Computed values

When monoclinic Ge2SiAs3 [C2/m] is calculated with optB86b-vdW, the mass per unit volume is 4.74 g/cm³ and the formation energy ΔE_cp relative to the most competing phases is 5 meV/atom.
We ran r2SCAN on trigonal PdCoSb2 [P-3m1] and found that its mass per unit volume is 9.16 g/cm³, its formation energy ΔE_cp relative to the most competing phases is 42 meV/atom, its atomization energy per atom is 3.70 eV atom⁻¹ and its total density of states (TDOS) at E_F is 0.47 per eV per atom.
When KLiTiO3 [C2/c] is calculated with r2SCAN, the mass per unit volume is 3.14 g/cm³, the formation energy ΔE_cp relative to the most competing phases is 2 meV/atom and the atomization energy per atom is 5.37 eV atom⁻¹.
When hexagonal CuErGe [P63mc] is calculated with r2SCAN, the mass per unit volume is 9.24 g/cm³, the formation energy ΔE_cp relative to the most competing phases is -61 meV/atom and the total density of states (TDOS) at E_F is 0.12 per eV per atom.
We ran r2SCAN on tetragonal LaSiO [P4/nmm] and found that its mass per unit volume is 4.89 g/cm³, its formation energy ΔE_cp relative to the most competing phases is 287 meV/atom, its atomization energy per atom is 5.84 eV atom⁻¹ and its total density of states (TDOS) at E_F is 0.41 per eV per atom.
We ran r2SCAN on rhombohedral BiGdS3 [R3c] and found that its mass per unit volume is 5.70 g/cm³, its formation energy ΔE_cp relative to the most competing phases is 38 meV/atom and its atomization energy per atom is 4.39 eV atom⁻¹.
When tetragonal ZrPbO4 [I41/a] is calculated with r²SCAN+rVV10, the mass per unit volume is 8.32 g/cm³, the formation energy ΔE_cp relative to the most competing phases is 38 meV/atom and the atomization energy per atom is 5.79 eV atom⁻¹.
We ran r²SCAN+U on BaMg2(PO4)2 [I41/acd] and found that its mass per unit volume is 4.23 g/cm³ and its formation energy ΔE_cp relative to the most competing phases is 22 meV/atom.
We ran r²SCAN+rVV10 on hexagonal RhNd2Si3 [P6/mmm] and found that its mass per unit volume is 6.43 g/cm³, its formation energy ΔE_cp relative to the most competing phases is -26 meV/atom and its total density of states (TDOS) at E_F is 0.39 per eV per atom.
When tetragonal Y3AsTe2 [I4/mmm] is calculated with r2SCAN, the mass per unit volume is 5.92 g/cm³, the formation energy ΔE_cp relative to the most competing phases is 40 meV/atom, the atomization energy per atom is 4.95 eV atom⁻¹ and the total density of states (TDOS) at E_F is 0.34 per eV per atom.
When Cu2ZrSn [P63/mmc] is calculated with r2SCAN, the mass per unit volume is 8.31 g/cm³, the formation energy ΔE_cp relative to the most competing phases is 15 meV/atom, the atomization energy per atom is 4.49 eV atom⁻¹ and the total density of states (TDOS) at E_F is 0.17 per eV per atom.
We ran r²SCAN+U on monoclinic VCr2Li3O6 [C2/m] and found that its mass per unit volume is 4.27 g/cm³ and its formation energy ΔE_cp relative to the most competing phases is 2 meV/atom.
When GeSb4S8 [F-43m] is calculated with r²SCAN+rVV10, the mass per unit volume is 4.01 g/cm³, the formation energy ΔE_cp relative to the most competing phases is 52 meV/atom and the atomization energy per atom is 3.35 eV atom⁻¹.
We ran r²SCAN+rVV10 on tetragonal NiUSb2 [P4/nmm] and found that its mass per unit volume is 10.23 g/cm³, its formation energy ΔE_cp relative to the most competing phases is 29 meV/atom, its atomization energy per atom is 4.65 eV atom⁻¹ and its total density of states (TDOS) at E_F is 0.68 per eV per atom.
We ran r²SCAN+rVV10 on Ca3Y [P4/nmm] and found that its mass per unit volume is 2.18 g/cm³, its formation energy ΔE_cp relative to the most competing phases is 38 meV/atom, its atomization energy per atom is 2.71 eV atom⁻¹ and its total density of states (TDOS) at E_F is 1.00 per eV per atom.
When triclinic ordered CaZr0.5Ti0.5GeO5 [P-1] is calculated with r2SCAN, the mass per unit volume is 4.30 g/cm³, the formation energy ΔE_cp relative to the most competing phases is 6 meV/atom and the atomization energy per atom is 6.06 eV atom⁻¹.
We ran r2SCAN on orthorhombic TlF3 [Pnma] and found that its mass per unit volume is 8.67 g/cm³, its formation energy ΔE_cp relative to the most competing phases is -223 meV/atom and its atomization energy per atom is 3.19 eV atom⁻¹. In the lab, it shows a density of 8.65 g/cm³ (298 K).
We ran r²SCAN+D4 on rhombohedral Bi2GeTe4 [R-3m] and found that its mass per unit volume is 7.24 g/cm³ and its formation energy ΔE_cp relative to the most competing phases is 29 meV/atom. When Bi2GeTe4 (R-3m) is measured, the density is 7.512 g/cm³ (trigonal, X-ray density).
We ran vdW-DF-cx on pilsenite (Bi4Te3) [R-3m] and found that its mass per unit volume is 8.55 g/cm³, its formation energy ΔE_cp relative to the most competing phases is -11 meV/atom and its total density of states (TDOS) at E_F is 0.02 per eV per atom. When Bi4Te3 (R-3m) is measured, the density is 8.45 g/cm³ (pilsenite).
When orthorhombic CuNiSc [Imma] is calculated with r2SCAN, the mass per unit volume is 6.60 g/cm³, the formation energy ΔE_cp relative to the most competing phases is 14 meV/atom, the atomization energy per atom is 4.54 eV atom⁻¹ and the total density of states (TDOS) at E_F is 0.54 per eV per atom.
When tetragonal Mo2Nb2Ta [I4/mmm] is calculated with r2SCAN, the mass per unit volume is 10.97 g/cm³, the formation energy ΔE_cp relative to the most competing phases is -6 meV/atom, the atomization energy per atom is 6.56 eV atom⁻¹ and the total density of states (TDOS) at E_F is 0.68 per eV per atom.
When triclinic Au2CuAsO4 [P1] is calculated with r2SCAN, the mass per unit volume is 8.44 g/cm³, the formation energy ΔE_cp relative to the most competing phases is 230 meV/atom and the atomization energy per atom is 3.64 eV atom⁻¹.
When orthorhombic Ir2Si [Pnma] is calculated with r2SCAN, the mass per unit volume is 16.98 g/cm³, the formation energy ΔE_cp relative to the most competing phases is 75 meV/atom, the atomization energy per atom is 6.80 eV atom⁻¹ and the total density of states (TDOS) at E_F is 0.45 per eV per atom. Experiment gives it a density of 17.066 g/cm³ (X-ray).
When trigonal Pb2K2Ge2O7 [P-3] is calculated with r2SCAN, the mass per unit volume is 5.41 g/cm³, the formation energy ΔE_cp relative to the most competing phases is -40 meV/atom and the atomization energy per atom is 4.42 eV atom⁻¹.
When tetragonal Al4Co5Ge [P4/mmm] is calculated with r2SCAN, the mass per unit volume is 6.86 g/cm³, the formation energy ΔE_cp relative to the most competing phases is 37 meV/atom, the atomization energy per atom is 4.60 eV atom⁻¹ and the total density of states (TDOS) at E_F is 0.26 per eV per atom.
When tetragonal Al2GeSe [I-42d] is calculated with r2SCAN, the mass per unit volume is 3.61 g/cm³, the formation energy ΔE_cp relative to the most competing phases is 13 meV/atom and the atomization energy per atom is 3.84 eV atom⁻¹.
When Y5Ge4 [Pnma] is calculated with revTPSS, the mass per unit volume is 5.73 g/cm³ and the total density of states (TDOS) at E_F is 0.53 per eV per atom.
When hexagonal ZnPdBa [P63/mmc] is calculated with LDA, the mass per unit volume is 7.00 g/cm³, the formation energy ΔE_cp relative to the most competing phases is 9 meV/atom and the total density of states (TDOS) at E_F is 0.49 per eV per atom.
When Zr4BN2 [Cmmm] is calculated with r2SCAN, the mass per unit volume is 6.58 g/cm³, the formation energy ΔE_cp relative to the most competing phases is 31 meV/atom, the atomization energy per atom is 6.87 eV atom⁻¹ and the total density of states (TDOS) at E_F is 0.27 per eV per atom.
We ran r2SCAN on cubic Os3Ta [Pm-3m] and found that its mass per unit volume is 20.94 g/cm³, its formation energy ΔE_cp relative to the most competing phases is 45 meV/atom, its atomization energy per atom is 8.23 eV atom⁻¹ and its total density of states (TDOS) at E_F is 0.97 per eV per atom.
We ran r²SCAN+U on tetragonal TaNiO4 [I41md] and found that its mass per unit volume is 7.83 g/cm³ and its formation energy ΔE_cp relative to the most competing phases is 90 meV/atom.
When orthorhombic InBi2O5 [Pnma] is calculated with r2SCAN, the mass per unit volume is 8.56 g/cm³, the formation energy ΔE_cp relative to the most competing phases is 97 meV/atom, the atomization energy per atom is 3.95 eV atom⁻¹ and the total density of states (TDOS) at E_F is 0.18 per eV per atom.